r2SCAN meta-GGA run on Ti5Zn3 in P4/mmm finished: plasma energy ħω_p = 3.34 eV, √⟨v_F²⟩ = 3.01 ×10⁵ m/s, ρλ = 14.3 ×10⁻¹⁶ Ω m², lowest free-carrier plasma energy = 2.22 eV, max. plasma freq. = 3.77 eV, resistivity scaling figure of merit ρλ for the best axis = 11.4 ×10⁻¹⁶ Ω m²
r2SCAN meta-GGA run on Nb6MoRu5 in Immm finished: plasma energy ħω_p = 3.76 eV, √⟨v_F²⟩ = 3.18 ×10⁵ m/s, ρλ = 12.2 ×10⁻¹⁶ Ω m², lowest free-carrier plasma energy = 3.23 eV, max. plasma freq. = 4.15 eV, resistivity scaling figure of merit ρλ for the best axis = 10.8 ×10⁻¹⁶ Ω m²
r2SCAN meta-GGA run on La4CuAl in P21/m finished: plasma energy ħω_p = 2.31 eV, √⟨v_F²⟩ = 2.53 ×10⁵ m/s, ρλ = 25.0 ×10⁻¹⁶ Ω m², lowest free-carrier plasma energy = 2.20 eV, max. plasma freq. = 2.43 eV, resistivity scaling figure of merit ρλ for the best axis = 22.5 ×10⁻¹⁶ Ω m²
r2SCAN meta-GGA run on Fe5Co3 in R-3m finished: plasma energy ħω_p = 6.09 eV, √⟨v_F²⟩ = 8.43 ×10⁵ m/s, ρλ = 12.7 ×10⁻¹⁶ Ω m², lowest free-carrier plasma energy = 6.01 eV, max. plasma freq. = 6.27 eV, resistivity scaling figure of merit ρλ for the best axis = 11.6 ×10⁻¹⁶ Ω m²
r2SCAN meta-GGA run on Ba2AgSi in Amm2 finished: plasma energy ħω_p = 1.91 eV, √⟨v_F²⟩ = 2.79 ×10⁵ m/s, ρλ = 40.9 ×10⁻¹⁶ Ω m², lowest free-carrier plasma energy = 1.17 eV, max. plasma freq. = 2.70 eV, resistivity scaling figure of merit ρλ for the best axis = 22.7 ×10⁻¹⁶ Ω m²
r2SCAN+U+rVV10 run on Fr2VI6 in R-3m finished: plasma energy ħω_p = 1.38 eV, √⟨v_F²⟩ = 1.51 ×10⁵ m/s, ρλ = 44.0 ×10⁻¹⁶ Ω m², lowest free-carrier plasma energy = 1.32 eV, max. plasma freq. = 1.48 eV, resistivity scaling figure of merit ρλ for the best axis = 38.5 ×10⁻¹⁶ Ω m²
r2SCAN+rVV10 run on BiCu2Te2 in P63/mmc finished: plasma energy ħω_p = 3.39 eV, √⟨v_F²⟩ = 5.66 ×10⁵ m/s, ρλ = 25.5 ×10⁻¹⁶ Ω m², lowest free-carrier plasma energy = 3.38 eV, max. plasma freq. = 3.42 eV, resistivity scaling figure of merit ρλ for the best axis = 25.0 ×10⁻¹⁶ Ω m²
r2SCAN meta-GGA run on Ba2Zn5Ge in Cmcm finished: plasma energy ħω_p = 2.36 eV, √⟨v_F²⟩ = 3.01 ×10⁵ m/s, ρλ = 30.6 ×10⁻¹⁶ Ω m², lowest free-carrier plasma energy = 2.00 eV, max. plasma freq. = 2.91 eV, resistivity scaling figure of merit ρλ for the best axis = 21.1 ×10⁻¹⁶ Ω m²
r2SCAN meta-GGA run on Ca3Pd8Bi in R3m finished: plasma energy ħω_p = 2.91 eV, √⟨v_F²⟩ = 3.20 ×10⁵ m/s, ρλ = 19.6 ×10⁻¹⁶ Ω m², lowest free-carrier plasma energy = 2.52 eV, max. plasma freq. = 3.09 eV, resistivity scaling figure of merit ρλ for the best axis = 17.4 ×10⁻¹⁶ Ω m²
r2SCAN meta-GGA run on LaCu2Sn2 in I4/mmm finished: plasma energy ħω_p = 4.88 eV, √⟨v_F²⟩ = 8.27 ×10⁵ m/s, ρλ = 17.5 ×10⁻¹⁶ Ω m², lowest free-carrier plasma energy = 4.75 eV, max. plasma freq. = 5.12 eV, resistivity scaling figure of merit ρλ for the best axis = 15.3 ×10⁻¹⁶ Ω m²
r2SCAN meta-GGA run on ZrTi2Ru in Immm finished: plasma energy ħω_p = 3.81 eV, √⟨v_F²⟩ = 3.09 ×10⁵ m/s, ρλ = 11.2 ×10⁻¹⁶ Ω m², lowest free-carrier plasma energy = 3.57 eV, max. plasma freq. = 4.25 eV, resistivity scaling figure of merit ρλ for the best axis = 8.81 ×10⁻¹⁶ Ω m²
r2SCAN meta-GGA run on ScPdAuAl in F-43m finished: plasma energy ħω_p = 5.87 eV, √⟨v_F²⟩ = 6.97 ×10⁵ m/s, ρλ = 10.2 ×10⁻¹⁶ Ω m²
r2SCAN meta-GGA run on SrAl2Si2 in P-3m1 finished: plasma energy ħω_p = 1.19 eV, √⟨v_F²⟩ = 3.88 ×10⁵ m/s, ρλ = 143 ×10⁻¹⁶ Ω m², lowest free-carrier plasma energy = 0.71 eV, max. plasma freq. = 1.37 eV, resistivity scaling figure of merit ρλ for the best axis = 113 ×10⁻¹⁶ Ω m²
r2SCAN meta-GGA run on Mg4Ni5Sb4 in R3m finished: plasma energy ħω_p = 4.36 eV, √⟨v_F²⟩ = 5.25 ×10⁵ m/s, ρλ = 14.3 ×10⁻¹⁶ Ω m², lowest free-carrier plasma energy = 3.29 eV, max. plasma freq. = 4.81 eV, resistivity scaling figure of merit ρλ for the best axis = 11.9 ×10⁻¹⁶ Ω m²
r2SCAN meta-GGA run on Ca2Ag2Ga3 in C2/m finished: plasma energy ħω_p = 4.59 eV, √⟨v_F²⟩ = 6.56 ×10⁵ m/s, ρλ = 16.8 ×10⁻¹⁶ Ω m², lowest free-carrier plasma energy = 4.43 eV, max. plasma freq. = 4.87 eV, resistivity scaling figure of merit ρλ for the best axis = 15.2 ×10⁻¹⁶ Ω m²
r2SCAN+rVV10 run on Rb2YPaSe4 in P2/m finished: plasma energy ħω_p = 0.71 eV, √⟨v_F²⟩ = 1.14 ×10⁵ m/s, ρλ = 160 ×10⁻¹⁶ Ω m², lowest free-carrier plasma energy = 0.62 eV, max. plasma freq. = 0.78 eV, resistivity scaling figure of merit ρλ for the best axis = 130 ×10⁻¹⁶ Ω m²
r2SCAN meta-GGA run on Sc6Pd5In in Immm finished: plasma energy ħω_p = 4.64 eV, √⟨v_F²⟩ = 4.83 ×10⁵ m/s, ρλ = 11.8 ×10⁻¹⁶ Ω m², lowest free-carrier plasma energy = 4.09 eV, max. plasma freq. = 4.95 eV, resistivity scaling figure of merit ρλ for the best axis = 10.6 ×10⁻¹⁶ Ω m²
r2SCAN meta-GGA run on Ti2TaPd in P4/mmm finished: plasma energy ħω_p = 5.25 eV, √⟨v_F²⟩ = 4.62 ×10⁵ m/s, ρλ = 8.61 ×10⁻¹⁶ Ω m², lowest free-carrier plasma energy = 3.77 eV, max. plasma freq. = 5.85 eV, resistivity scaling figure of merit ρλ for the best axis = 7.13 ×10⁻¹⁶ Ω m²
r2SCAN+U run on Ac3CuMn2O9 in P-3m1 finished: plasma energy ħω_p = 1.80 eV, √⟨v_F²⟩ = 5.02 ×10⁵ m/s, ρλ = 81.2 ×10⁻¹⁶ Ω m², lowest free-carrier plasma energy = 1.63 eV, max. plasma freq. = 1.88 eV, resistivity scaling figure of merit ρλ for the best axis = 74.4 ×10⁻¹⁶ Ω m²
r2SCAN meta-GGA run on LaIrSi in P21/c finished: plasma energy ħω_p = 2.28 eV, √⟨v_F²⟩ = 3.51 ×10⁵ m/s, ρλ = 35.1 ×10⁻¹⁶ Ω m², lowest free-carrier plasma energy = 2.04 eV, max. plasma freq. = 2.59 eV, resistivity scaling figure of merit ρλ for the best axis = 27.8 ×10⁻¹⁶ Ω m²
r2SCAN meta-GGA run on Sr2NiCuN in P4/mmm finished: plasma energy ħω_p = 3.59 eV, √⟨v_F²⟩ = 4.59 ×10⁵ m/s, ρλ = 19.0 ×10⁻¹⁶ Ω m², lowest free-carrier plasma energy = 2.76 eV, max. plasma freq. = 4.84 eV, resistivity scaling figure of merit ρλ for the best axis = 10.8 ×10⁻¹⁶ Ω m²
r2SCAN meta-GGA run on CaZn2GaGe in Imm2 finished: plasma energy ħω_p = 4.82 eV, √⟨v_F²⟩ = 9.55 ×10⁵ m/s, ρλ = 21.6 ×10⁻¹⁶ Ω m², lowest free-carrier plasma energy = 2.91 eV, max. plasma freq. = 5.71 eV, resistivity scaling figure of merit ρλ for the best axis = 15.6 ×10⁻¹⁶ Ω m²
r2SCAN meta-GGA run on Sr2In3Al in Cm finished: plasma energy ħω_p = 2.71 eV, √⟨v_F²⟩ = 5.66 ×10⁵ m/s, ρλ = 40.9 ×10⁻¹⁶ Ω m², lowest free-carrier plasma energy = 2.16 eV, max. plasma freq. = 3.24 eV, resistivity scaling figure of merit ρλ for the best axis = 30.4 ×10⁻¹⁶ Ω m²
r2SCAN+rVV10 run on Ga2SnBi in P21/m finished: plasma energy ħω_p = 7.64 eV, √⟨v_F²⟩ = 11.5 ×10⁵ m/s, ρλ = 10.2 ×10⁻¹⁶ Ω m², lowest free-carrier plasma energy = 7.14 eV, max. plasma freq. = 8.12 eV, resistivity scaling figure of merit ρλ for the best axis = 9.17 ×10⁻¹⁶ Ω m²
r2SCAN meta-GGA run on ErAuIn in P-62m finished: plasma energy ħω_p = 3.54 eV, √⟨v_F²⟩ = 5.98 ×10⁵ m/s, ρλ = 25.0 ×10⁻¹⁶ Ω m², lowest free-carrier plasma energy = 1.80 eV, max. plasma freq. = 5.57 eV, resistivity scaling figure of merit ρλ for the best axis = 10.8 ×10⁻¹⁶ Ω m²
r2SCAN+rVV10 run on EuMg5Sb4 in P-3m1 finished: plasma energy ħω_p = 0.48 eV, √⟨v_F²⟩ = 1.99 ×10⁵ m/s, ρλ = 548 ×10⁻¹⁶ Ω m², lowest free-carrier plasma energy = 0.30 eV, max. plasma freq. = 0.55 eV, resistivity scaling figure of merit ρλ for the best axis = 416 ×10⁻¹⁶ Ω m²
r2SCAN+rVV10 run on BaSrBi in F-43m finished: plasma energy ħω_p = 2.93 eV, √⟨v_F²⟩ = 5.22 ×10⁵ m/s, ρλ = 30.6 ×10⁻¹⁶ Ω m²
r2SCAN meta-GGA run on LaFe2Ga2B in P4/mmm finished: plasma energy ħω_p = 1.89 eV, √⟨v_F²⟩ = 2.57 ×10⁵ m/s, ρλ = 38.0 ×10⁻¹⁶ Ω m², lowest free-carrier plasma energy = 1.42 eV, max. plasma freq. = 2.08 eV, resistivity scaling figure of merit ρλ for the best axis = 31.1 ×10⁻¹⁶ Ω m²
r2SCAN meta-GGA run on Y2Co2B2C in C2/m finished: plasma energy ħω_p = 3.03 eV, √⟨v_F²⟩ = 3.43 ×10⁵ m/s, ρλ = 19.4 ×10⁻¹⁶ Ω m², lowest free-carrier plasma energy = 2.31 eV, max. plasma freq. = 3.63 eV, resistivity scaling figure of merit ρλ for the best axis = 13.8 ×10⁻¹⁶ Ω m²
r2SCAN meta-GGA run on Hf2ZrNi4As4 in Pm finished: plasma energy ħω_p = 1.06 eV, √⟨v_F²⟩ = 2.20 ×10⁵ m/s, ρλ = 104 ×10⁻¹⁶ Ω m², lowest free-carrier plasma energy = 0.76 eV, max. plasma freq. = 1.27 eV, resistivity scaling figure of merit ρλ for the best axis = 71.1 ×10⁻¹⁶ Ω m²
r2SCAN meta-GGA run on LaY2Rh in Pnma finished: plasma energy ħω_p = 1.77 eV, √⟨v_F²⟩ = 2.01 ×10⁵ m/s, ρλ = 33.4 ×10⁻¹⁶ Ω m², lowest free-carrier plasma energy = 1.62 eV, max. plasma freq. = 2.00 eV, resistivity scaling figure of merit ρλ for the best axis = 26.7 ×10⁻¹⁶ Ω m²
r2SCAN meta-GGA run on ordered ZrGa0.5Al1.5 in R-3m finished: plasma energy ħω_p = 1.83 eV, √⟨v_F²⟩ = 3.50 ×10⁵ m/s, ρλ = 56.7 ×10⁻¹⁶ Ω m²